| formula | system | theory | calculated E_g [eV] |
|---|---|---|---|
| Sb2Te3 | sheet | HSE06 hybrid DFT | 1.06 |